Calculated properties

amorphous InGaZnO4 bearing 6.9 OH groups per square nanometer, surface Ga atom (bonded to 3 O, and to C of the adsorbate; 1.9 Å below the adsorbate-free surface's top heavy atom) beside reacted AlMe3 (split into C2H6Al (on O) and CH3 (on Ga)), surface coverage 0.86 nm⁻² by r²SCAN ΔSCF on r²SCAN+rVV10 geometries (remark: its lab check passed, but had no case like this; one small patch, and a learned potential made the glass; the surface is metastable, as it has a lower form; other products may be lower) -> core-level Ga 2p3/2 binding-energy shift (relative to the substrate's own line) -0.11 eV, initial-state part of the Ga 2p3/2 shift (relative to the substrate's own line) -0.12 eV, final-state (screening) part of the Ga 2p3/2 shift (relative to the substrate's own line) 0.01 eV